Computed values

rutile TiO2 with 1 Mg for Ti and 1 O vacancy in 8 formula units, lowest arrangement found, (110) film clamped to the lattice of IrO2, space group Cm by DFT (PBEsol) (remark: not checked against measurements; for one orientation of the dopants; the film keeps a shear from its dopants' order; its symmetry isn't settled) => εin-plane imposed through the basal lattice constant (tensile strain positive) -2.97 %, in-plane epitaxial strain applied through c (positive for tension) 6.09 %
rutile TiO2 with 2 Ga for Ti and 1 O vacancy in 8 formula units, lowest arrangement found, (110) film clamped to the lattice of IrO2, space group P1 by r2SCAN+rVV10 (remark: not checked against measurements; for one orientation of the dopants; the film keeps a shear from its dopants' order) => εin-plane imposed through the basal lattice constant (tensile strain positive) -2.33 %, in-plane epitaxial strain applied through c (positive for tension) 6.29 %
Mg-doped rutile TiO2 with 1 Mg replacing Ti and 1 O vacancy per 8 formula units, lowest arrangement found, (101) film clamped to the lattice of MoO2, space group P1 by DFT (PBEsol) (remark: not checked against measurements; for one orientation of the dopants; the film keeps a shear from its dopants' order) => εin-plane imposed through the basal lattice constant (tensile strain positive) 5.12 %, in-plane epitaxial strain applied through c (positive for tension) -6.73 %
Sc-doped rutile TiO2 with 2 Sc replacing Ti and 1 O vacancy per 8 formula units, lowest arrangement found, (110) film clamped to the lattice of RuO2, space group Imm2 by DFT-LDA (remark: not checked against measurements; for one orientation of the dopants; the film keeps a shear from its dopants' order) => εin-plane imposed through the basal lattice constant (tensile strain positive) -3.60 %, in-plane epitaxial strain applied through c (positive for tension) 1.79 %